* Na2CaZrO4 (space group P2/m): r2SCAN electron density-of-states effective mass 1.7 mₑ, conduction-band effective DOS at 300 K 5.5e+19 cm⁻³, energy offset of the second conduction band from the first 1.05 eV, effective mass (holes) 1.7 mₑ, m*_DOS,h 2.8 mₑ, effective density of states in the valence band at 300 K 1.2e+20 cm⁻³
* Cu2CaRb2Cl6 (space group C2/m): r²SCAN+rVV10 electron density-of-states effective mass 0.51 mₑ, conduction-band effective DOS at 300 K 9.1e+18 cm⁻³, energy offset of the second conduction band from the first 0.88 eV, effective mass (holes) 4.5 mₑ, m*_DOS,h 5.6 mₑ, effective density of states in the valence band at 300 K 3.3e+20 cm⁻³
* BiNaFr2Br6 (space group Fm-3m): r²SCAN+rVV10 electron density-of-states effective mass 1.2 mₑ, conduction-band effective DOS at 300 K 3.4e+19 cm⁻³, energy offset of the second conduction band from the first 0.90 eV, effective mass (holes) 2.3 mₑ, m*_DOS,h 7.2 mₑ, effective density of states in the valence band at 300 K 4.8e+20 cm⁻³
* ferrous dithionate (space group P-1): r²SCAN+U electron density-of-states effective mass 7.6 mₑ, conduction-band effective DOS at 300 K 5.2e+20 cm⁻³, E(next same-spin CB) − E(lowest CB) 0.08 eV, m*_DOS,h 21 mₑ, effective density of states in the valence band at 300 K 2.4e+21 cm⁻³, energy offset ΔE to the next same-spin valence band 0.10 eV
* NpZnKSe3 (space group Cmcm): r²SCAN+rVV10 electron density-of-states effective mass 0.43 mₑ, conduction-band effective DOS at 300 K 7e+18 cm⁻³, E(next same-spin CB) − E(lowest CB) 0.26 eV, exchange splitting between the conduction band minima of the two spin channels 0.14 eV, effective mass (holes) 0.83 mₑ, m*_DOS,h 1.7 mₑ
* TlRb5I6 (space group C2/m): r²SCAN+rVV10 electron density-of-states effective mass 1.5 mₑ, conduction-band effective DOS at 300 K 4.4e+19 cm⁻³, energy offset of the second conduction band from the first 0.24 eV, effective mass (holes) 6.2 mₑ, m*_DOS,h 6.3 mₑ, effective density of states in the valence band at 300 K 4e+20 cm⁻³
* Ba5GaIr2O11 (space group Pnma): r2SCAN electron density-of-states effective mass 9.8 mₑ, conduction-band effective DOS at 300 K 7.7e+20 cm⁻³, E(next same-spin CB) − E(lowest CB) 0.00 eV, effective mass (holes) 4.0 mₑ, m*_DOS,h 3.6 mₑ, effective density of states in the valence band at 300 K 1.7e+20 cm⁻³
* Np2LiK3S6 (space group C2/m): r²SCAN+rVV10 electron density-of-states effective mass 11 mₑ, conduction-band effective DOS at 300 K 9e+20 cm⁻³, E(next same-spin CB) − E(lowest CB) 0.04 eV, effective mass (holes) 16 mₑ, m*_DOS,h 14 mₑ, effective density of states in the valence band at 300 K 1.4e+21 cm⁻³